Formula & Symmetry & Case & Functional & Remark & Result \\
\hline
tetragonal ZnMnAsO & P4/nmm & neutral missing arsenic atom (V$_{As}$), calculated in a cell of 32 atoms & WC & - & density of states within about 0.4 eV of the Fermi level 0.257 states/eV per atom; largest spin moment on one atom 4.225 μB \\
Hf3Ti2Sb3 & P63/mcm & Nb substituting for Ti, 25% Nb & DFT (r2SCAN) & - & density of states within about 0.4 eV of the Fermi level 0.769 states/eV per atom \\
trigonal HfZrC & P3m1 & oxygen-on-carbon substitution (O$_{C}$), site fraction 1/9 & DFT (PBEsol) & - & density of states within about 0.4 eV of the Fermi level 0.796 states/eV per atom \\
L12 Au$_{3}$Cu & - & - & rVV10 & - & density of states within about 0.4 eV of the Fermi level 0.272 states/eV per atom \\
trigonal Al$_{4}$N$_{3}$P & P3m1 & germanium-on-phosphorus substitution (Ge$_{P}$), site fraction 1/4 & DFT (PBEsol) & - & density of states within about 0.4 eV of the Fermi level 0.154 states/eV per atom \\
V4GeSiN2 & P-6m2 & Al substituting for Ge, 1 in 4 & r2SCAN+D3(BJ) & - & density of states within about 0.4 eV of the Fermi level 0.734 states/eV per atom \\
tetragonal ErRuAuSn & I-4m2 & - & DFT (PBEsol) & - & density of states within about 0.4 eV of the Fermi level 1.727 states/eV per atom; spin polarisation near the Fermi level -63.55 %; largest spin moment on one atom 2.608 μB \\
orthorhombic Sc$_{2}$Co$_{3}$Cu$_{4}$ & Fmmm & - & DFT (r2SCAN) & - & density of states within about 0.4 eV of the Fermi level 0.539 states/eV per atom; spin polarisation near the Fermi level -24.69 %; largest spin moment on one atom 1.561 μB \\
Zr6AlTe2 & P31m & Se substituting for Te, 1 in 6 & DFT (LDA) & - & density of states within about 0.4 eV of the Fermi level 0.760 states/eV per atom \\
orthorhombic TaRuB & Pmma & neutral missing boron atom (V$_{B}$) (9-fold site), calculated in a cell of 36 atoms & hybrid DFT (HSE06) & - & density of states within about 0.4 eV of the Fermi level 0.321 states/eV per atom \\
orthorhombic Ti$_{2}$PtPd & Cmmm & cadmium-on-palladium substitution (Cd$_{Pd}$), site fraction 1/8 & hybrid DFT (HSE06) & doubtful: the cell isn't fully relaxed & density of states within about 0.4 eV of the Fermi level 0.794 states/eV per atom \\
trigonal ordered Cs$_{1.5}$Rb$_{0.5}$KBi & P3m1 & - & DFT (r2SCAN) & doubtful: the average over energy may be far from the value at the Fermi level itself, and can even change the other way & density of states within about 0.4 eV of the Fermi level 0.499 states/eV per atom \\
tetragonal Ca$_{2}$TiPt$_{3}$Si$_{4}$ & P-4m2 & neutral interstitial silicon (Si$_{i}$), calculated in a cell of 30 atoms & DFT (PBEsol) & - & density of states within about 0.4 eV of the Fermi level 0.472 states/eV per atom \\
tetragonal WMo$_{8}$ & I4/mmm & neutral tungsten on the molybdenum site (W$_{Mo}$) (next to 6 Mo and 2 W), calculated in a cell of 27 atoms & DFT (LDA) & - & density of states within about 0.4 eV of the Fermi level 0.644 states/eV per atom \\
tetragonal RhPtAg & P4/nmm & nickel-on-platinum substitution (Ni$_{Pt}$), 12.5% Ni doping & HSEsol & - & density of states within about 0.4 eV of the Fermi level 0.565 states/eV per atom \\
tetragonal Ba$_{2}$SrIn & P4mm & neutral carbon interstitial (C$_{i}$), calculated in a cell of 32 atoms & DFT (r2SCAN) & - & density of states within about 0.4 eV of the Fermi level 1.038 states/eV per atom \\